First-principles data

Calculations on ordered SrRh2Sb1.5As0.5 (space group P-4m2) with r2SCAN yield a ρ of 7.97 g/cm^3.
Calculations on Nb12MoSn3 (space group Pmmm) with r2SCAN yield an unscreened plasma energy of the conduction electrons of 2.69 eV, an unscreened plasma energy (minimum over polarisation directions) of 2.48 eV, a lowest-energy plasmon of 19.84 eV, a localized surface plasmon resonance quality factor −ε1/ε2 at 633 nm of 0.22, an αs (opaque sample) of 35 % and a visible light transmission (VLT) through a 10 nm film of 18 %.
Calculations on ordered Mg1.5Hg1.5Pd (space group P-62m) with r2SCAN yield a volume of 18.7 Å³ per atom.
Calculations on Sn3W(PO4)6 (space group R3) with r2SCAN yield a C15 of -1.3 GPa.
With r2SCAN, we obtain for WRuIr2 (space group Ama2) a real dielectric function ε1(633 nm) of 18 and an imaginary part of the relative permittivity at 633 nm of 34.
Calculations on ZnInGaSe2S2 (space group P1) with r2SCAN yield a Pugh's ductility index (B/G) of 1.79, a speed of sound (longitudinal) of 3.98 km/s, a vt of 2.25 km/s, a Debye sound velocity vD of 2.51 km/s, a Debye temperature of 257 K and a minimum lattice thermal conductivity of 0.56 W/(m K).
Calculations on C15H5BBr6F2N2 (space group C2/c) with r2SCAN+rVV10 yield an electric field gradient Vzz at B of 0.06 ×10²¹ V/m², an EFG asymmetry parameter η at the B site of 0.84, a magnitude of e²qQ/h at the B site of 0.059 MHz, a position of the highest-frequency peak in the boron NQR spectrum of 0.033 MHz, an electric field gradient Vzz at N of 4.73 ×10²¹ V/m² and an EFG asymmetry parameter η at the N site of 0.60.
With r2SCAN, we obtain for Sc4TeS2 (space group Cmcm) an interband imaginary permittivity ε″ at 3 eV of 6.0 and an interband imaginary permittivity ε″ at 5 eV of 7.4.
With r2SCAN+U+rVV10, we obtain for LiTiCl4 (space group P2/m) a magnetic transition temperature (MFA) of 42 K, a paramagnetic Curie temperature θp of -46 K, an energy span of the magnon dispersion of 21 meV, a maximum spin wave speed c_max of 11 km/s and a minimum spin-wave velocity of 0.68 km/s.
Calculations on La2AuO4 (space group I4/mmm) with r2SCAN yield an unscreened plasma energy of the conduction electrons of 3.91 eV, an unscreened plasma energy (minimum over polarisation directions) of 0.02 eV, a lowest-energy plasmon of 2.00 eV, an interband absorption onset energy of 3.01 eV, an optical transparency window width ΔE above the plasmon of 1.01 eV and an αs (opaque sample) of 57 %.
Calculations on Ca2(OH)2BrCl (space group P3m1) with r2SCAN yield a shortest O–H bond length of 0.97 Å, a shortest Ca–O bond length of 2.34 Å, a shortest H–Cl bond length of 2.69 Å and a shortest H–Br bond length of 2.78 Å.
With r2SCAN, we obtain for full-Heusler Mn2TiSi a shortest Mn–Si bond length of 2.49 Å and a shortest Mn–Ti bond length of 2.49 Å.
With r2SCAN+rVV10, we obtain for C13H14ClN5 (space group P-1) an electron effective mass mn* (density of states) of 7.7 m_0, an effective density of states in the conduction band at 300 K of 5.3e+20 cm⁻³, a splitting between the lowest and second-lowest conduction bands of 0.03 eV, a hole effective mass mp* of 6.3 m_0, an effective hole mass for density of states calculations of 6.0 m_0 and a valence-band effective DOS at 300 K of 3.7e+20 cm⁻³.
With r2SCAN, we obtain for Ti3Ni2IrGa3 (space group P-62m) a net spin moment of 0.17 μB per atom.
With r2SCAN, we obtain for CeRhC2 (space group P43) a relative change in magnetic moment per unit volumetric strain, (dM/M)/(dV/V) of 0.95 and a bulk modulus B of 140 GPa.
With r2SCAN, we obtain for CaRhZn4 (space group Pmma) a density of states at the Fermi energy of 0.35 per eV per atom.